Simulation summary

## substitutional V at the W site in freestanding monolayer 2H-WS₂ under 4% biaxial tensile strain
HSE06 hybrid DFT results
remark: a hybrid suits the metal reservoir poorly; not checked against measurements
neutral formation energy with elemental references body-centred cubic vanadium and tungsten: -0.26 eV

## Nb on W's site beside a vacancy of Se in free-standing monolayer 2H-WSe2
r²SCAN+rVV10 results
remark: a lower bound, as the guest's own compounds aren't counted; not checked against measurements
defect formation energy in the neutral charge state, W-rich limit, bulk bcc Nb as the Nb reservoir: 1.05 eV
defect formation energy in the neutral charge state, Se-rich limit, bulk bcc Nb as the Nb reservoir: 0.24 eV